Calculated properties

Task: estimate the DFT-PBE result for Nb₂Si₈TaZr (C222, orthorhombic) (+2.4% biaxial strain in the (001) plane).
Answer: mean density of states in a window of roughly ±0.4 eV centred on EF 0.331 states/eV per atom, ΔE vs. the undeformed cell 21.81 meV/atom and mean biaxial stress (tension positive) 9.230 GPa

Q: What does DFT-PBE give for Co₄Pd (Immm, orthorhombic)?
A: The volume is 12 Å^3/atom.

Q: What does DFT-PBEsol give for CaO₆SrTi₂ (I-42m, tetragonal) (-1.6% biaxial strain in the (001) plane)?
A: The calculated bandgap is 2.3 eV.

Task: estimate the DFT-PBEsol result for GeSi9 (R3m) (-0.8% uniaxial strain along [0001]).
Answer: average transverse strain 0.146 %

Q: What does PBE+D3 give for C₅Sn₆ (C2/m, monoclinic) (+2.25% shear strain between [010] and [001])?
A: The calculated bandgap is 0.0 eV.

Task: estimate the DFT-PBE result for HfO₃Pb (Pm-3m, cubic) (on the lattice of PbTiO3) (remark: without LO-TO splitting).
Answer: ω_max(Γ) 758 cm-1

Task: estimate the DFT (LDA) result for Al₂GaIn₂P₅ (Cm, monoclinic).
Answer: electron effective mass 0.12 mₑ

Task: estimate the PBE0 result for Cl₅CsPbSn (Fmmm, orthorhombic).
Answer: calculated bandgap 4.8 eV

Q: What does PET-OMat-S (machine-learned potential) give for Ga4PAs2Sb (Cm)?
A: The bulk elastic modulus is 57 GPa.

Q: What does DFT-HSE06 give for Ba₂O₆SnTi (Fm-3m, cubic) (at 3 GPa)?
A: The calculated bandgap is 4.8 eV.

Task: estimate the CHGNet 0.3.0 (machine-learned potential) result for MgTaO3 (Pm-3m).
Answer: longitudinal sound speed in the polycrystalline material 6.166 km/s, transverse acoustic velocity vT in polycrystalline form 2.715 km/s and elastic Debye temperature θD 389.3 K

Q: What does DFT-PBEsol give for MgO₃Ti (C2/m, monoclinic) (+3% biaxial strain in the (001) plane)?
A: The calculated bandgap is 2.8 eV.
In the lab, unstrained MgO3Ti (geikielite, R-3) shows a band gap of 3.7 eV.

Q: What does PBE+D3(BJ) give for S₄SnZr (P-3m1, trigonal)?
A: The min. optical phonon freq. at Γ (imag. as negative) is 19.95 cm-1, the mean clamped-ion dielectric constant is 8.977 and the isotropically averaged refractive index n(λ → ∞) is 2.996.

Task: estimate the MACE-MPA-0 (machine-learned potential) result for Li₂RbSb (Fm-3m, cubic).
Answer: volume 25 Å^3/atom

Task: estimate the GFN1-xTB (tight binding) result for NbWMoS6 (Cm) (+2% biaxial strain in the (100) plane).
Answer: volume 17 Å^3/atom

Task: estimate the DFT-PBEsol result for Hf₂MgO₅ (Cmcm, orthorhombic) (at 2.5 GPa).
Answer: d_max from O to its first coordination shell 2.242 Å and relative change in volume ΔV/V0 -1.506 %